crystal, space group, case, method, remark, result
CrMoO₆, P4mm, fixed WMoO₆ cell, GGA-PBEsol, doubtful, mean NN distance 1.750 Å; mean bond length between the Cr site and its 5 nearest neighbours 1.795 Å
MgZn₃S₄, P3m1, "under uniaxial strain of -3.6% in the [0001] direction, other dimensions fixed", GGA-PBEsol, -, mean NN distance 2.303 Å; shortest Mg nearest-neighbour distance 2.359 Å; maximum first-shell bond length around magnesium 2.400 Å
indium zinc sulfide, -, "sheet, uniaxial strain of +3% parallel to the shortest primitive vector, no Poisson relaxation", LDA, -, mean NN distance 2.401 Å; separation of the outermost nuclei along the surface normal 9.141 Å; shortest In nearest-neighbour distance 2.387 Å; maximum first-shell bond length around indium 2.739 Å
TeO3, R-3c, -, GGA-PBE, doubtful, mean NN distance 1.952 Å; shortest Te nearest-neighbour distance 1.952 Å; maximum first-shell bond length around tellurium 1.952 Å
iron diselenide, Pnnm, fixed FeTe₂ cell, GGA-PBEsol, -, mean NN distance 2.504 Å; mean bond length between the Se site and its 3 nearest neighbours 2.536 Å
Ge₄NBr₄Cl, -, sheet, GGA-PBEsol, -, mean NN distance 2.253 Å; separation of the outermost nuclei along the surface normal 3.463 Å; unit-cell edge length a 5.905 Å; unit-cell edge length b 9.075 Å; mean bond length between the Br site and its 2 nearest neighbours 2.676 Å
wurtzite AlN, P63mc, "+2% biaxial strain in the (0001) plane, other dimensions held", GGA-PBE, -, mean NN distance 1.931 Å; shortest N nearest-neighbour distance 1.931 Å; maximum first-shell bond length around nitrogen 1.934 Å
A15 Nb₃Si, Pm-3n, fixed Nb₃Ge cell, GGA-PBE, -, mean NN distance 2.656 Å; mean bond length between the Si site and its 12 nearest neighbours 2.885 Å
Ta2NbTe6, Cm, "+1.5% biaxial strain in the (100) plane, other dimensions held", PBE+D3(BJ), -, mean NN distance 2.747 Å; shortest Nb nearest-neighbour distance 2.677 Å; maximum first-shell bond length around niobium 2.914 Å
Nb2Se3S, -, sheet, GGA-PBE, -, mean NN distance 2.538 Å; separation of the outermost nuclei along the surface normal 3.418 Å; unit-cell edge length a 3.439 Å; unit-cell edge length b 5.970 Å; mean bond length between the Nb site and its 6 nearest neighbours 2.583 Å
HfTi₃O₈, P2, "under biaxial strain of +2.25% in the (001) plane, other dimensions fixed", GGA-PBE, -, mean NN distance 1.920 Å; shortest O nearest-neighbour distance 1.872 Å; maximum first-shell bond length around oxygen 2.254 Å
2H-tungsten(IV) sulfide, P6₃/mmc, "under uniaxial strain of -2.25% in the [11-20] direction, other dimensions fixed", r2SCAN+D3(BJ), -, mean NN distance 2.391 Å; shortest S nearest-neighbour distance 2.391 Å; maximum first-shell bond length around sulfur 2.407 Å
Cr₃FeSi₄, R3, "under biaxial strain of +3.6% in the (0001) plane, other dimensions fixed", GGA-PBE, -, mean NN distance 2.353 Å; shortest Si nearest-neighbour distance 2.253 Å; maximum first-shell bond length around silicon 2.957 Å
NbCrAlC, P-6m2, "under biaxial strain of +2.4% in the (11-20) plane, other dimensions fixed", r²SCAN, -, mean NN distance 2.250 Å; shortest Nb nearest-neighbour distance 2.192 Å; maximum first-shell bond length around niobium 2.208 Å
Ga₅N₂As₃, C2, "under biaxial strain of -3% in the (100) plane, other dimensions fixed", GGA-PBEsol, -, mean NN distance 2.077 Å; shortest N nearest-neighbour distance 1.939 Å; maximum first-shell bond length around nitrogen 1.994 Å
TaSiC2, R3m, "-2.4% uniaxial strain along [1-100], other dimensions held", r²SCAN, -, mean NN distance 1.938 Å; shortest Ta nearest-neighbour distance 2.030 Å; maximum first-shell bond length around tantalum 2.169 Å
ScB₂N₃, C2/m, fixed AlB₂N₃ cell, r2SCAN+rVV10, -, mean NN distance 1.514 Å; mean bond length between the Sc site and its 3 nearest neighbours 2.013 Å
Mo₂RhPt, Pmm2, "under biaxial strain of +1.6% in the (100) plane, other dimensions fixed", GGA-PBEsol, -, mean NN distance 2.760 Å; shortest Mo nearest-neighbour distance 2.758 Å; maximum first-shell bond length around molybdenum 2.818 Å
Zr₂GeSiO₈, I-4, "under biaxial strain of +2% in the (100) plane, other dimensions fixed", GGA-PBE, -, mean NN distance 1.814 Å; shortest Zr nearest-neighbour distance 2.130 Å; maximum first-shell bond length around zirconium 2.422 Å
B1 scandium(III) nitride, -, "under biaxial strain of -3% in the (001) plane, other dimensions fixed", GGA-PBEsol, -, mean NN distance 2.166 Å; shortest N nearest-neighbour distance 2.166 Å; maximum first-shell bond length around nitrogen 2.233 Å
Hf₃Cu, Pm-3m, -, r²SCAN, doubtful, mean NN distance 3.003 Å; mean bond length between the Hf site and its 12 nearest neighbours 3.003 Å
GeSi₂N₄, Imma, under +2.25% shear between [010] and [001], GGA-PBEsol, -, mean NN distance 1.827 Å; shortest Ge nearest-neighbour distance 1.957 Å; maximum first-shell bond length around germanium 1.982 Å
NiSbSe₄, P2/m, "under biaxial strain of +2.25% in the (001) plane, other dimensions fixed", GGA-PBEsol, -, mean NN distance 2.502 Å; shortest Ni nearest-neighbour distance 2.443 Å; maximum first-shell bond length around nickel 2.466 Å
RuCoRh, I4mm, fixed RuCoNi cell, GGA-PBEsol, -, mean NN distance 2.463 Å; mean bond length between the Rh site and its 12 nearest neighbours 2.546 Å
monoclinic hafnium dioxide, P2₁/c, "under biaxial strain of -4.5% in the (010) plane, other dimensions fixed", GGA-PBE, -, mean NN distance 2.039 Å; shortest O nearest-neighbour distance 2.010 Å; maximum first-shell bond length around oxygen 2.174 Å
strontium nickel tungstate, Fm-3m, fixed Ba₂NiWO₆ cell, r²SCAN, -, mean NN distance 2.139 Å; mean bond length between the Sr site and its 12 nearest neighbours 2.857 Å
WMoSe₃Te, P3m1, "under uniaxial strain of -2.25% in the [11-20] direction, other dimensions fixed", rev-vdW-DF2, -, mean NN distance 2.567 Å; shortest Te nearest-neighbour distance 2.711 Å; maximum first-shell bond length around tellurium 2.724 Å
Mg3P2, P-3m1, "+1% biaxial strain in the (0001) plane, other dimensions held", GGA-PBEsol, -, mean NN distance 2.599 Å; shortest P nearest-neighbour distance 2.537 Å; maximum first-shell bond length around phosphorus 2.845 Å
KAlZr₂O₆, P4/mmm, fixed KScZr₂O₆ cell, GGA-PBEsol, -, mean NN distance 2.170 Å; mean bond length between the Al site and its 12 nearest neighbours 2.665 Å
orthorhombic magnesium silicon nitride, -, "under uniaxial strain of +2% in the [100] direction, other dimensions fixed", GGA-PBE, -, mean NN distance 1.845 Å; shortest Mg nearest-neighbour distance 2.095 Å; maximum first-shell bond length around magnesium 2.149 Å
LaNi₂Zn, P6₃/mmc, "under biaxial strain of +3% in the (10-10) plane, other dimensions fixed", GGA-PBE, -, mean NN distance 2.694 Å; shortest Ni nearest-neighbour distance 2.564 Å; maximum first-shell bond length around nickel 2.728 Å
W₂MoPd₃Si₃, I4mm, fixed W₂MoGe₃Si₃ cell, r²SCAN, -, mean NN distance 2.594 Å; mean bond length between the Pd site and its 10 nearest neighbours 2.700 Å